DFT results

Compound; Case; Functional; Remark; Result
clean (110) surface of tungsten; "surface W atom (bonded to 10 W, and to O and C of the adsorbate; 0.1 Å above the adsorbate-free surface's top heavy atom; one of 4 alike) beside reacted W(CO)6 (split into C5O5W (on W) and CO (on W)), surface concentration Γ = 0.88 nm⁻²"; RPBE ΔSCF on r2SCAN+rVV10 geometries; "its lab check passed, but had no case like this; other products may be lower"; "Fermi-referenced W 4f7/2 XPS binding energy calibrated to a single measured peak 31.35 eV; W 4f7/2 core-level shift with respect to the substrate line -0.05 eV"
orthorhombic Hf0.5Zr0.5O2 between W(001) electrodes with 6.0 more O per nm²; "W atom (bonded to 1 O at 2.02 Å and 9 W at 2.57 to 3.42 Å; in the electrode's outer plane that the polarization points towards) in a stack"; LAK ΔSCF on r2SCAN geometries; "atoms' shifts narrowly missed their lab check; one small model of the interface; the stack has a lower, rebuilt form"; "XPS binding energy of W 4f7/2 with respect to the Fermi level, calibrated to a single experimental line 31.06 eV; W 4f core-level shift (CLS) with respect to the mean line inside the electrode 0.03 eV"